Crystal, Symmetry, Functional, Calculated onset above band gap [eV], Onset of direct absorption at 10 per μm [eV], Direct absorption at 589 nm [per μm], Efficiency of an ideal solar cell 0.5 μm thick by direct absorption [%]
TlMnScSe3, "Cmcm, #63", r²SCAN+rVV10 shifted to the HSE06 gap, 0.26, 2.78, 0.00, 13.6
CdRhIO6, "P-31c, #163", r²SCAN shifted to the HSE06 gap, 0.57, 3.36, 0.00, 5.3
Tc3Se4I, "P21/c, #14", r²SCAN+rVV10 shifted to the HSE06 gap, 0.02, 2.00, 12, 31.5
CsPuVI6, P312, r²SCAN+U+rVV10 shifted to the HSE06 gap, 0.14, 4.55, 0.00, 6.3